Computed values

formula & symmetry & system & theory & remark & result \\
\hline
zinc blende SiGe & - & Ir substituting for Si, an ordered alloy, net spin 0 μB at charge +1 and 1 μB at charge 0 & HSE06 & - & generalised configuration coordinate offset ΔQ between the +1 and 0 charge states 2.57 amu^½ Å; max. atomic displacement, +1/0 0.11 Å \\
V_O defect in the interface region of SiO2 on Si(111) & - & 2.2 Å into the amorphous SiO2 from interface 2, at a site bonded to 2 Si & HSE06 & one site in one model; one charge is only metastable; its rebonding leaves an atom further out short of a bond; this method missed its lab check; includes rebonding & mass-weighted structural difference between the equilibrium geometries in charge states +2 and 0 17.2 amu^½ Å \\
β-gallium oxide & - & As substituting for Ga, on the Ga site with 4 O neighbours at a mean 1.84 Å, net spin 0 μB at charge +2 and 1 μB at charge +1 & r2SCAN & one charge is never the lowest (negative U) & generalised configuration coordinate offset ΔQ between the +2 and +1 charge states 2.96 amu^½ Å; max. atomic displacement, +2/+1 0.32 Å \\
h-boron nitride & P63/mmc & B-on-N antisite, net spin 1 μB at charge -1 and 0 μB at charge -2 & HSE06 & - & generalised configuration coordinate offset ΔQ between the -1 and -2 charge states 2.88 amu^½ Å; max. atomic displacement, -1/-2 0.62 Å \\
4H-silicon carbide & - & Mg substituting for Si neighboring a Si-on-C antisite, on the quasi-cubic site of C and the quasi-cubic site of Si, net spin 0 μB at charge 0 and 1 μB at charge -1 & HISS & - & generalised configuration coordinate offset ΔQ between the 0 and -1 charge states 1.20 amu^½ Å; max. atomic displacement, 0/-1 0.16 Å \\
interstitial H near the interface of Hf0.5Zr0.5O2/SiO2 on Si(001) & - & 1.7 Å into the amorphous SiO2 from interface 2, the first interface of SiO2 with Hf0.5Zr0.5O2, bonded to 1 O at charge +1, bonded to 2 Hf at charge -1 & HSE06 & one site in one model; its depth differs with its charge; this method missed its lab check; includes rebonding & mass-weighted structural difference between the equilibrium geometries in charge states +1 and -1 12.1 amu^½ Å \\
β-silicon nitride & - & Hf substituting for Si neighboring a N vacancy defect, on the N site with 3 Si neighbours at a mean 1.74 Å, net spin 0 μB at charge -1 and 1 μB at charge -2, in a metastable form at charge -1 & HISS & - & generalised configuration coordinate offset ΔQ between the -1 and -2 charge states 1.48 amu^½ Å; max. atomic displacement, -1/-2 0.08 Å \\
tungstenite (tungsten disulfide) & P63/mmc & H at an interstitial site, net spin 0 μB at charge +1 and 1 μB at charge 0, in a metastable form at charge +1 & DD-r²SCAN & - & generalised configuration coordinate offset ΔQ between the +1 and 0 charge states 2.30 amu^½ Å; max. atomic displacement, +1/0 1.14 Å \\
N vacancy near the interface of Si3N4 on polar Al0.25Ga0.75N surfaces & - & 5.5 Å into the amorphous Si3N4 from interface 1, the metal face, (0001), of Al0.25Ga0.75N against Si3N4, at a site bonded to 3 Si & HSE06 & one site in one model; the defect moves or rebonds away from this site; this method missed its lab check; includes rebonding & mass-weighted structural difference between the equilibrium geometries in charge states +1 and -1 9.1 amu^½ Å \\
Si (silicon) & - & substitutional Pt impurity neighboring C at an interstitial site, net spin 1 μB at charge +1 and 0 μB at charge 0, in a metastable form at charge 0 & HSE06 & the same atoms are lower as another defect & generalised configuration coordinate offset ΔQ between the +1 and 0 charge states 1.08 amu^½ Å; max. atomic displacement, +1/0 0.06 Å \\
AlN (aluminum nitride) & - & Co substituting for Al, net spin 5 μB at charge +1 and 4 μB at charge 0 & HISS & - & generalised configuration coordinate offset ΔQ between the +1 and 0 charge states 0.70 amu^½ Å; max. atomic displacement, +1/0 0.05 Å \\
HfZrO4 (HZO) & Pc & Rh substituting for Hf, net spin 0 μB at charge -1 and 1 μB at charge -2 & HISS & - & generalised configuration coordinate offset ΔQ between the -1 and -2 charge states 2.96 amu^½ Å; max. atomic displacement, -1/-2 0.34 Å \\
ferroelectric orthorhombic hafnium oxide & - & Sr substituting for Hf, net spin 1 μB at charge +1 and 0 μB at charge 0 & HISS & the same atoms are lower as another defect & generalised configuration coordinate offset ΔQ between the +1 and 0 charge states 3.37 amu^½ Å; max. atomic displacement, +1/0 0.20 Å \\
rutile titanium dioxide & P42/mnm & Fe substituting for Ti, net spin 5 μB at charge -1 and 4 μB at charge -2 & r2SCAN & depends on the cell's size & generalised configuration coordinate offset ΔQ between the -1 and -2 charge states 1.22 amu^½ Å; max. atomic displacement, -1/-2 0.07 Å \\
an O vacancy near the interface of HfSiO4 on Si(001) & - & 7.1 Å into the amorphous HfSiO4 from interface 1, the upper (001) face of Si against HfSiO4, at a site bonded to 2 Hf + 1 Si & HSE06 & one site in one model; a nearby site is lower; a lower state of another sort isn't counted; not converged with the cell's size; a lower structure may be missing; this method missed its lab check; includes rebonding & mass-weighted structural difference between the equilibrium geometries in charge states +2 and 0 16.5 amu^½ Å \\
Ga replacing Si near the interface of an amorphous SiO2 layer on amorphous InGaZnO4 & - & 1.3 Å into the amorphous SiO2 from interface 1, at a site bonded to 4 O & HSE06 & one site in one model; a metastable level; involves a charge at which the stack's own anions bond to each other; this method missed its lab check; includes rebonding & mass-weighted structural difference between the equilibrium geometries in charge states +1 and 0 9.8 amu^½ Å \\
interstitial H near the interface of ZrO2/SiO2 on Si(001) & - & 0.7 Å into the amorphous SiO2 from interface 2, the first interface of SiO2 with ZrO2, bonded to 1 O at charge +1, bonded to 1 Si at charge -1 & HSE06 & one site in one model; includes a wider rearrangement of the stack; its depth differs with its charge; this method missed its lab check; includes rebonding & mass-weighted structural difference between the equilibrium geometries in charge states +1 and -1 12.7 amu^½ Å \\
zinc-blende GaAs & F-43m & C on As's site next to a vacancy of As, net spin 0 μB at charge +2 and 1 μB at charge +1 & HISS & one charge is never the lowest (negative U) & generalised configuration coordinate offset ΔQ between the +2 and +1 charge states 5.23 amu^½ Å; max. atomic displacement, +2/+1 0.54 Å \\
low quartz (silica) & - & Zr substituting for Si neighboring an O vacancy defect, net spin 0 μB at charge +2 and 1 μB at charge +1, in a metastable form at charge +2 & HISS & one charge is never the lowest (negative U) & generalised configuration coordinate offset ΔQ between the +2 and +1 charge states 9.04 amu^½ Å; max. atomic displacement, +2/+1 1.17 Å \\
θ-alumina & C2/m & O vacancy defect, on the O site with 3 Al neighbours at a mean 1.83 Å, net spin 0 μB at charge +2 and 1 μB at charge +1 & HISS & one charge is never the lowest (negative U) & generalised configuration coordinate offset ΔQ between the +2 and +1 charge states 6.36 amu^½ Å; max. atomic displacement, +2/+1 1.12 Å \\
Si replacing Al near the interface of an amorphous Al2O3 layer on amorphous SiO2 & - & 1.7 Å into the amorphous Al2O3 from interface 2, at a site bonded to 4 O & HSE06 & one site in one model; includes a wider rearrangement of the stack; not converged with the cell's size; an unsure charge correction; this method missed its lab check; includes rebonding & mass-weighted structural difference between the equilibrium geometries in charge states +1 and -1 19.3 amu^½ Å \\
antiferrodistortive strontium titanate & - & Pt substituting for Ti, net spin 0 μB at charge 0 and 1 μB at charge -1 & HSE06 & depends on the cell's size; may include a distortion of the host itself & generalised configuration coordinate offset ΔQ between the 0 and -1 charge states 2.94 amu^½ Å; max. atomic displacement, 0/-1 0.26 Å \\
interstitial H near the interface of amorphous HfO2 on monolayer MoS2 & - & 0.3 Å into the monolayer MoS2 from interface 1, bonded to 1 O at charge +1, bonded to 1 Hf at charge -1 & HSE06+D3(BJ) & one site in one model; a metastable level; its depth differs with its charge; this method missed its lab check; includes rebonding & mass-weighted structural difference between the equilibrium geometries in charge states 0 and -1 8.0 amu^½ Å \\
C & Fd-3m & O on C's site, net spin 0 μB at charge 0 and 1 μB at charge -1 & HISS & the spin is unsure; may be a broken-symmetry spin state & generalised configuration coordinate offset ΔQ between the 0 and -1 charge states 0.72 amu^½ Å; max. atomic displacement, 0/-1 0.16 Å \\
Cu replacing Ga near the interface of an amorphous Al2O3 layer on amorphous InGa3Zn2O8 & - & 0.4 Å into the amorphous InGa3Zn2O8 from interface 1, at a site bonded to 4 O & HSE06 & one site in one model; a metastable level; the glass itself may hold the carrier; includes a wider rearrangement of the stack; includes rebonding & mass-weighted structural difference between the equilibrium geometries in charge states +1 and 0 16.0 amu^½ Å \\
ZnO (zinc oxide) & - & Mg substituting for Zn neighboring an O vacancy defect, net spin 0 μB at charge +2 and 1 μB at charge +1 & HISS & one charge is never the lowest (negative U); the pair isn't bound at some charges & generalised configuration coordinate offset ΔQ between the +2 and +1 charge states 5.75 amu^½ Å; max. atomic displacement, +2/+1 0.44 Å \\
GaSb (gallium antimonide) & - & Ga vacancy defect, net spin 1 μB at charge -2 and 0 μB at charge -3 & r2SCAN & depends on the cell's size & generalised configuration coordinate offset ΔQ between the -2 and -3 charge states 1.78 amu^½ Å; max. atomic displacement, -2/-3 0.06 Å \\
C interstitial near the SiO2/4H-SiC(11-20) interface & - & 4.6 Å into the amorphous SiO2 from interface 2, bonded to 1 O + 1 Si at charge +2, bonded to 1 O + 2 Si at charge -2 & HSE06 & one site in one model; includes a wider rearrangement of the stack; its rebonding leaves an atom further out short of a bond; not converged with the cell's size; this method missed its lab check; includes rebonding & mass-weighted structural difference between the equilibrium geometries in charge states +2 and 0 10.2 amu^½ Å \\
ZnSe (zinc selenide) & - & Ti substituting for Zn, net spin 1 μB at charge +1 and 2 μB at charge 0 & HSE06 & - & generalised configuration coordinate offset ΔQ between the +1 and 0 charge states 2.14 amu^½ Å; max. atomic displacement, +1/0 0.08 Å \\
zinc blende ZnS & - & Ge substituting for Zn, net spin 1 μB at charge +1 and 0 μB at charge 0 & r2SCAN & - & generalised configuration coordinate offset ΔQ between the +1 and 0 charge states 2.15 amu^½ Å; max. atomic displacement, +1/0 0.16 Å \\
V_O near the interface of orthorhombic HfO2 with its (100) face on amorphous Al2O3 & - & 2.8 Å into the orthorhombic HfO2 from interface 2, at a site bonded to 4 Hf & HSE06 & one site in one model; a nearby site is lower; a lower state of another sort isn't counted; this method missed its lab check; includes rebonding & mass-weighted structural difference between the equilibrium geometries in charge states +2 and 0 9.3 amu^½ Å \\
GaP (gallium phosphide) & - & Ti substituting for Ga, net spin 1 μB at charge 0 and 2 μB at charge -1 & HSE06 & - & generalised configuration coordinate offset ΔQ between the 0 and -1 charge states 1.03 amu^½ Å; max. atomic displacement, 0/-1 0.03 Å \\